Relaxed structures from a DFT study of Cl on Te's site at the Te core of the 30° Shockley partial in ZnTe (F-43m)

They can include metastable forms and reference structures, such as a clean host or a free molecule. Learned potentials proposed many of the starting structures, and made any amorphous part.

The defect in the dipole's cell (ClTe287Zn288, charge -1), relaxed in r2SCAN:
576
Lattice="23.1802 -21.2111 1.0321 21.8721 21.2111 -1.1864 0 0 17.2967" pbc="T T T"
Zn 14.386 10.985 -0.457
Zn 29.389 11.073 -0.518
Te 29.39 13.7 -0.473
Te 16.927 6.58 -0.399
Te 24.449 6.615 -0.361
Zn 19.426 7.467 -0.359
Zn 26.935 7.51 -0.423
Te 19.413 10.119 -0.381
Te 26.909 10.153 -0.43
Zn 21.911 11.012 -0.376
Te 14.42 13.647 -0.437
Zn 16.93 14.53 -0.356
Zn 24.423 14.562 -0.373
Zn 24.524 3.97 -0.288
Te 21.926 13.661 -0.342
Te 24.466 17.208 -0.291
Zn 19.507 18.086 -0.245
Zn 22.215 0.434 -0.094
Zn 14.724 0.334 0.003
Zn 19.913 -3.1 0.109
Zn 27.443 -3.085 0.119
Te 17.442 -3.997 0.195
Te 32.587 -3.88 0.242
Te 15.013 -7.533 0.387
Zn 32.571 -6.557 0.35
Zn 12.474 -3.074 0.405
Zn 10.014 -6.627 0.616
Te 10 -4.013 0.682
Zn 35.124 -3.057 0.698
Te 40.176 -4.027 0.764
Zn 5.091 -3.091 0.836
Te 42.848 -0.467 0.922
Te 5.186 -0.44 0.964
Zn 40.38 0.439 0.98
Zn 2.735 0.463 1.048
Te 35.275 -0.41 1.093
Te 40.545 3.088 1.202
Zn 5.503 3.991 1.267
Zn 35.641 4.064 1.39
Te 35.664 6.691 1.431
Zn 8.102 7.479 1.443
Te 10.683 2.974 1.524
Te 33.156 3.248 1.615
Zn 30.661 7.572 1.59
Te 30.649 10.202 1.62
Zn 13.166 3.909 1.699
Te 13.15 6.576 1.655
Te 28.195 6.637 1.731
Zn 15.655 7.459 1.748
Te 15.652 10.118 1.72
Zn 25.661 11.036 1.74
Zn 28.156 14.585 1.705
Zn 28.256 3.992 1.808
Te 20.701 6.604 1.812
Zn 23.194 7.492 1.802
Te 23.169 10.139 1.784
Zn 18.156 11.002 1.778
Te 18.18 13.656 1.809
Te 25.665 13.68 1.778
Zn 20.683 14.548 1.827
Te 18.286 3.069 1.866
Te 25.786 3.087 1.881
Zn 20.773 3.955 1.888
Te 20.738 17.198 1.911
Zn 23.241 18.107 1.886
Te 30.896 -0.444 2.02
Zn 11.161 0.304 1.969
Zn 25.973 0.445 2.032
Te 23.497 -0.45 2.074
Zn 18.501 0.427 2.086
Te 16.05 -0.474 2.163
Te 26.15 -18.098 2.286
Zn 21.167 -17.218 2.324
Te 21.18 -3.98 2.278
Te 28.728 -3.963 2.313
Zn 23.666 -3.094 2.252
Te 21.243 -14.571 2.4
Te 28.749 -14.564 2.388
Zn 23.743 -13.679 2.372
Te 23.771 -11.029 2.395
Zn 18.777 -10.152 2.446
Zn 26.274 -10.145 2.402
Te 18.755 -7.512 2.426
Te 26.269 -7.494 2.369
Zn 21.243 -6.625 2.364
Zn 28.774 -6.616 2.41
Zn 16.173 -3.11 2.351
Zn 31.239 -3.075 2.35
Zn 33.202 0.727 2.367
Zn 16.288 -13.67 2.5
Te 31.302 -11.059 2.479
Te 16.287 -11.036 2.535
Te 33.828 -7.496 2.537
Te 13.719 -4.029 2.524
Zn 33.809 -10.171 2.589
Zn 13.756 -6.652 2.557
Zn 11.278 -10.15 2.696
Te 11.265 -7.522 2.748
Zn 36.35 -6.659 2.75
Te 36.412 -4.003 2.835
Zn 8.804 -3.085 2.887
Zn 38.942 -3.133 2.936
Te 6.31 -3.99 2.975
Te 8.864 -0.455 3.123
Te 39.159 -0.482 3.137
Zn 44.073 0.448 3.108
Zn 6.443 0.502 3.109
Te 1.491 -0.447 3.201
Zn 36.701 0.41 3.208
Te 6.765 3.13 3.432
Zn 39.323 3.988 3.384
Te 36.846 3.077 3.497
Zn 9.347 3.952 3.575
Te 9.346 6.614 3.633
Zn 34.418 7.57 3.61
Te 11.882 10.138 3.746
Zn 31.924 4.168 3.771
Te 31.905 6.77 3.758
Zn 11.869 7.464 3.792
Zn 29.4 11.062 3.803
Te 29.396 13.697 3.849
Te 14.508 3.056 3.915
Te 16.935 6.597 3.928
Zn 26.943 7.516 3.899
Te 19.418 10.129 3.943
Te 26.914 10.159 3.893
Zn 14.392 11.007 3.873
Zn 21.916 11.019 3.949
Te 14.42 13.667 3.894
Te 29.512 3.103 3.959
Zn 17 3.946 4.007
Zn 24.529 3.97 4.037
Te 24.459 6.617 3.964
Zn 19.435 7.478 3.968
Te 21.931 13.668 3.981
Zn 16.932 14.539 3.975
Zn 24.428 14.568 3.951
Te 24.474 17.215 4.031
Te 22.05 3.079 4.064
Zn 19.506 18.091 4.088
Te 27.187 -0.451 4.235
Zn 22.244 0.437 4.228
Zn 29.643 0.439 4.181
Te 12.372 -0.492 4.291
Te 19.776 -0.456 4.258
Zn 14.803 0.435 4.315
Te 24.936 -3.976 4.431
Zn 19.913 -3.098 4.43
Zn 27.434 -3.091 4.45
Te 22.395 -18.111 4.477
Zn 24.904 -17.208 4.45
Te 24.99 -14.557 4.528
Zn 27.502 -13.672 4.548
Te 22.502 -7.505 4.531
Zn 24.998 -6.624 4.523
Te 17.441 -3.993 4.51
Te 17.512 -14.577 4.647
Zn 20.005 -13.687 4.573
Te 20.022 -11.041 4.601
Te 27.537 -11.016 4.569
Zn 22.518 -10.152 4.56
Zn 30.052 -10.142 4.627
Te 30.065 -7.476 4.587
Zn 17.496 -6.631 4.59
Te 32.603 -3.89 4.566
Zn 15.036 -10.158 4.708
Te 15.016 -7.528 4.704
Zn 32.577 -6.567 4.673
Zn 12.468 -3.1 4.681
Te 12.537 -11.012 4.84
Zn 10.021 -6.64 4.935
Te 10.009 -4.013 5.02
Zn 35.156 -3.108 4.995
Zn 33.149 0.726 5.037
Te 40.173 -4.019 5.103
Zn 5.097 -3.077 5.152
Te 42.835 -0.463 5.268
Te 5.209 -0.423 5.276
Zn 40.358 0.438 5.339
Te 35.448 -0.473 5.377
Zn 10.128 0.388 5.39
Zn 2.748 0.468 5.366
Te 40.542 3.088 5.534
Zn 5.492 4.005 5.586
Zn 35.654 4.055 5.667
Te 35.666 6.685 5.745
Te 10.571 3.031 5.76
Zn 8.087 7.516 5.777
Te 33.174 3.227 5.873
Zn 13.134 3.85 6.013
Te 13.125 6.541 5.977
Zn 30.659 7.579 5.95
Te 15.646 10.105 6.043
Te 30.648 10.207 5.959
Zn 28.157 14.587 6.024
Zn 28.252 3.997 6.101
Te 20.705 6.606 6.137
Te 28.193 6.641 6.058
Zn 15.634 7.441 6.072
Zn 23.197 7.493 6.124
Te 23.17 10.141 6.108
Zn 18.152 10.994 6.103
Zn 25.663 11.036 6.064
Te 18.183 13.649 6.133
Te 25.667 13.681 6.101
Te 18.292 3.069 6.192
Te 25.784 3.088 6.209
Zn 20.778 3.957 6.214
Zn 20.686 14.545 6.152
Te 20.749 17.196 6.234
Zn 23.253 18.108 6.212
Te 31.059 -0.386 6.3
Te 23.484 -0.453 6.418
Zn 18.51 0.425 6.402
Zn 25.953 0.445 6.389
Te 16.056 -0.465 6.482
Te 26.147 -18.093 6.605
Te 21.176 -3.982 6.602
Te 28.749 -3.945 6.632
Zn 23.662 -3.097 6.578
Zn 21.166 -17.219 6.653
Te 21.245 -14.571 6.726
Te 28.745 -14.552 6.715
Zn 23.746 -13.678 6.697
Te 23.776 -11.027 6.72
Zn 26.28 -10.141 6.728
Te 18.752 -7.513 6.748
Te 26.278 -7.487 6.693
Zn 21.24 -6.626 6.69
Zn 28.785 -6.603 6.734
Zn 16.164 -3.108 6.658
Zn 31.253 -3.025 6.652
Zn 16.287 -13.666 6.822
Te 31.297 -11.032 6.81
Zn 18.776 -10.154 6.769
Te 13.711 -4.02 6.837
Te 16.283 -11.03 6.861
Zn 33.809 -10.159 6.92
Te 33.826 -7.487 6.869
Zn 13.763 -6.64 6.869
Zn 11.279 -10.151 7.022
Te 11.273 -7.524 7.07
Zn 36.347 -6.647 7.086
Te 36.393 -3.988 7.185
Zn 8.805 -3.086 7.219
Te 6.311 -3.986 7.295
Zn 38.921 -3.118 7.268
Zn 44.105 0.448 7.429
Te 8.851 -0.454 7.501
Te 39.075 -0.46 7.484
Te 1.525 -0.447 7.53
Zn 6.425 0.473 7.462
Zn 36.602 0.494 7.613
Zn 39.317 3.994 7.711
Te 6.729 3.115 7.755
Te 36.819 3.128 7.833
Zn 9.283 3.952 7.872
Zn 34.418 7.551 7.931
Te 9.333 6.615 7.952
Zn 31.931 4.042 8.077
Te 31.926 6.684 8.076
Zn 11.862 7.451 8.113
Te 11.879 10.126 8.07
Zn 29.389 11.072 8.128
Te 14.486 3.025 8.23
Te 16.925 6.586 8.249
Zn 26.936 7.51 8.226
Te 26.909 10.155 8.219
Zn 14.391 10.994 8.196
Te 14.423 13.654 8.215
Te 29.39 13.701 8.172
Te 29.491 3.119 8.277
Zn 16.976 3.932 8.32
Te 24.45 6.616 8.291
Zn 19.427 7.471 8.289
Te 19.415 10.123 8.269
Zn 21.914 11.015 8.274
Te 21.932 13.665 8.308
Zn 16.933 14.533 8.295
Zn 24.43 14.566 8.277
Zn 29.736 0.494 8.429
Te 22.044 3.076 8.393
Zn 24.526 3.971 8.364
Te 24.48 17.213 8.36
Zn 19.508 18.087 8.405
Te 12.404 -0.592 8.522
Te 27.26 -0.442 8.542
Te 19.75 -0.46 8.595
Zn 14.759 0.394 8.639
Zn 22.219 0.433 8.563
Te 22.405 -18.111 8.802
Zn 24.911 -17.208 8.778
Zn 25.004 -6.62 8.846
Te 17.436 -4 8.821
Te 24.946 -3.971 8.753
Zn 19.909 -3.102 8.754
Zn 27.445 -3.087 8.768
Te 24.992 -14.558 8.856
Zn 20.006 -13.685 8.898
Zn 27.502 -13.673 8.88
Te 20.025 -11.039 8.924
Te 27.538 -11.017 8.898
Zn 22.521 -10.151 8.883
Te 22.507 -7.503 8.853
Te 30.063 -7.47 8.917
Zn 17.491 -6.639 8.912
Te 32.588 -3.877 8.891
Te 17.511 -14.572 8.969
Zn 15.027 -10.151 9.035
Zn 30.049 -10.134 8.962
Te 15.003 -7.515 9.035
Zn 32.572 -6.553 9.001
Zn 12.487 -3.101 9.046
Te 12.533 -11.026 9.164
Zn 10.019 -6.657 9.252
Te 10.023 -4.035 9.334
Zn 35.124 -3.055 9.347
Te 40.178 -4.025 9.413
Zn 5.107 -3.086 9.485
Te 42.846 -0.467 9.571
Te 5.229 -0.433 9.642
Zn 10.336 0.441 9.645
Zn 40.379 0.441 9.629
Te 35.274 -0.409 9.74
Zn 2.761 0.463 9.715
Te 40.547 3.089 9.851
Zn 5.493 3.994 9.927
Te 10.568 3.066 10.049
Zn 35.641 4.064 10.039
Te 35.664 6.691 10.08
Zn 8.089 7.5 10.113
Zn 30.662 7.573 10.238
Te 33.157 3.249 10.264
Zn 13.126 3.85 10.318
Te 13.126 6.534 10.302
Te 30.649 10.204 10.268
Te 28.196 6.637 10.38
Zn 15.633 7.431 10.398
Te 15.642 10.097 10.37
Te 23.166 10.136 10.434
Zn 18.146 10.989 10.428
Zn 25.66 11.035 10.39
Te 25.671 13.68 10.428
Zn 28.165 14.583 10.357
Te 18.267 3.053 10.512
Te 25.788 3.086 10.531
Zn 20.759 3.947 10.539
Zn 28.257 3.992 10.457
Te 20.692 6.596 10.461
Zn 23.187 7.488 10.452
Te 18.176 13.645 10.458
Zn 20.679 14.541 10.476
Zn 23.239 18.102 10.534
Te 20.736 17.192 10.559
Te 23.501 -0.453 10.727
Te 30.896 -0.444 10.668
Zn 18.487 0.416 10.749
Zn 25.977 0.443 10.683
Te 16.029 -0.505 10.804
Te 26.148 -18.098 10.939
Te 21.179 -3.983 10.922
Zn 23.666 -3.097 10.899
Zn 21.17 -17.218 10.975
Te 21.245 -14.571 11.05
Te 28.746 -14.563 11.047
Zn 23.746 -13.68 11.024
Te 23.773 -11.03 11.045
Te 26.27 -7.496 11.02
Zn 21.243 -6.628 11.011
Te 28.729 -3.966 10.964
Zn 16.195 -3.137 10.988
Zn 31.239 -3.075 11.001
Zn 33.202 0.727 11.017
Zn 16.287 -13.668 11.146
Te 31.297 -11.044 11.139
Zn 18.777 -10.154 11.092
Zn 26.277 -10.148 11.056
Te 18.754 -7.513 11.069
Zn 28.776 -6.619 11.066
Te 16.285 -11.032 11.18
Zn 33.809 -10.168 11.245
Te 33.827 -7.494 11.189
Zn 13.755 -6.647 11.218
Te 13.726 -4.015 11.186
Zn 11.28 -10.155 11.345
Te 11.269 -7.525 11.395
Zn 36.349 -6.659 11.401
Te 36.411 -4.003 11.484
Zn 8.835 -3.136 11.534
Te 6.328 -3.988 11.627
Zn 38.94 -3.133 11.585
Te 9.011 -0.481 11.731
Te 1.488 -0.452 11.846
Te 39.156 -0.482 11.784
Zn 6.531 0.448 11.801
Zn 44.07 0.449 11.755
Zn 36.699 0.41 11.855
Zn 39.323 3.988 12.031
Te 6.758 3.096 12.086
Te 36.846 3.077 12.146
Zn 9.313 3.924 12.22
Te 9.343 6.588 12.287
Zn 34.418 7.57 12.259
Zn 31.924 4.169 12.419
Te 31.905 6.771 12.407
Zn 11.866 7.44 12.441
Te 11.878 10.117 12.395
Te 14.418 2.917 12.549
Zn 26.943 7.518 12.547
Te 26.918 10.161 12.541
Zn 14.387 10.994 12.521
Zn 29.406 11.07 12.452
Te 14.415 13.656 12.542
Te 29.412 13.708 12.5
Te 29.514 3.103 12.607
Zn 16.928 3.863 12.646
Te 16.898 6.532 12.573
Te 24.457 6.615 12.611
Zn 19.401 7.441 12.614
Te 19.401 10.099 12.591
Zn 21.9 11.001 12.597
Te 21.922 13.652 12.629
Zn 16.927 14.532 12.623
Zn 24.42 14.556 12.599
Te 22.044 3.075 12.711
Zn 24.526 3.968 12.685
Te 24.467 17.202 12.677
Zn 19.501 18.087 12.734
Zn 29.645 0.439 12.83
Te 19.771 -0.464 12.91
Te 27.19 -0.452 12.885
Zn 14.727 0.285 12.948
Zn 22.241 0.434 12.877
Te 22.399 -18.112 13.13
Zn 24.909 -17.211 13.11
Te 24.936 -3.977 13.079
Zn 19.92 -3.106 13.078
Zn 27.434 -3.092 13.099
Te 24.991 -14.56 13.182
Zn 20.004 -13.687 13.221
Zn 27.504 -13.68 13.212
Te 20.021 -11.04 13.248
Te 27.538 -11.023 13.225
Zn 22.517 -10.153 13.208
Te 22.501 -7.506 13.178
Te 30.065 -7.484 13.245
Zn 17.501 -6.641 13.238
Zn 24.998 -6.624 13.172
Te 17.448 -4.003 13.158
Te 32.602 -3.893 13.216
Cl 12.58 -0.765 13.179
Te 17.511 -14.577 13.292
Zn 30.054 -10.152 13.297
Zn 32.574 -6.57 13.325
Zn 15.036 -10.163 13.356
Te 15.019 -7.532 13.357
Zn 12.547 -3.154 13.385
Te 12.536 -11.012 13.492
Zn 10.043 -6.628 13.583
Zn 35.154 -3.109 13.645
Te 10.055 -3.991 13.674
Zn 33.149 0.726 13.685
Te 40.169 -4.025 13.75
Zn 5.091 -3.097 13.807
Te 42.828 -0.466 13.91
Te 5.204 -0.449 13.911
Te 35.447 -0.474 14.026
Zn 9.896 0.415 14.038
Zn 40.352 0.438 13.986
Zn 2.749 0.464 14.002
Te 40.54 3.087 14.182
Zn 5.516 3.977 14.266
Zn 35.653 4.054 14.315
Te 10.604 2.955 14.373
Te 35.666 6.684 14.394
Te 33.174 3.227 14.522
Zn 8.108 7.458 14.464
Te 13.12 6.502 14.624
Zn 30.659 7.58 14.598
Te 30.648 10.208 14.608
Zn 13.178 3.813 14.689
Zn 28.252 3.997 14.748
Te 28.193 6.642 14.706
Zn 15.627 7.418 14.72
Te 15.639 10.085 14.688
Zn 18.144 10.981 14.75
Zn 25.656 11.026 14.712
Te 25.658 13.668 14.749
Zn 28.148 14.569 14.677
Te 18.268 3.055 14.833
Te 20.693 6.593 14.782
Zn 23.187 7.484 14.77
Te 23.162 10.131 14.755
Te 18.177 13.637 14.779
Zn 20.679 14.538 14.798
Te 31.06 -0.387 14.949
Te 25.784 3.088 14.855
Zn 20.761 3.945 14.856
Te 20.741 17.189 14.88
Zn 23.244 18.102 14.856
Zn 18.481 0.416 15.039
Zn 25.954 0.445 15.036
Te 16.023 -0.495 15.125
Te 23.486 -0.454 15.063
Zn 23.663 -3.098 15.226
Te 26.159 -18.101 15.261
Zn 21.164 -17.219 15.303
Zn 23.743 -13.678 15.347
Te 26.276 -7.487 15.342
Zn 21.242 -6.627 15.338
Te 21.178 -3.983 15.253
Te 28.748 -3.945 15.282
Zn 16.192 -3.13 15.32
Zn 31.252 -3.025 15.301
Te 21.242 -14.571 15.374
Te 28.754 -14.578 15.372
Te 23.773 -11.027 15.368
Zn 18.776 -10.154 15.418
Zn 26.276 -10.14 15.378
Te 18.754 -7.514 15.4
Zn 28.783 -6.603 15.385
Zn 16.287 -13.671 15.469
Te 31.303 -11.075 15.47
Te 16.285 -11.036 15.507
Te 33.824 -7.499 15.517
Zn 13.763 -6.667 15.527
Te 13.742 -4.043 15.533
Zn 33.805 -10.174 15.57
Zn 11.278 -10.148 15.673
Te 11.268 -7.519 15.728
Zn 36.343 -6.654 15.733
Te 36.391 -3.994 15.833
Zn 8.765 -3.073 15.839
Te 6.293 -4.013 15.945
Zn 38.919 -3.121 15.915
Te 39.074 -0.462 16.132
Zn 6.456 0.403 16.089
Zn 44.096 0.447 16.069
Te 1.511 -0.452 16.16
Te 8.863 -0.505 16.182
Zn 36.602 0.493 16.262
Te 6.758 3.06 16.42
Zn 39.316 3.992 16.359
Te 36.818 3.127 16.482
Zn 9.352 3.772 16.586
Te 9.361 6.494 16.623
Zn 34.417 7.551 16.579
Zn 31.93 4.042 16.725
Te 31.925 6.684 16.724
Te 11.876 10.106 16.714
Zn 11.858 7.426 16.763
Te 14.494 3.002 16.903
Te 29.491 3.119 16.925
Te 22.042 3.077 17.034
Zn 16.975 3.923 16.975
Te 12.327 -0.558 17.143
Zn 29.736 0.494 17.077
Te 19.746 -0.459 17.226
Te 27.26 -0.44 17.189
Te 22.403 -18.113 17.449
Zn 24.911 -17.211 17.426
Te 24.945 -3.969 17.402
Te 24.99 -14.559 17.502
Zn 20.003 -13.685 17.546
Zn 27.502 -13.677 17.524
Te 27.537 -11.02 17.543
Zn 22.518 -10.15 17.531
Te 22.505 -7.502 17.502
Zn 25.002 -6.618 17.493
Te 17.51 -14.574 17.618
Te 20.023 -11.038 17.573
Zn 30.052 -10.143 17.607
Te 30.063 -7.477 17.563
Zn 17.494 -6.636 17.566
Zn 15.031 -10.165 17.683
Te 12.533 -11.026 17.813
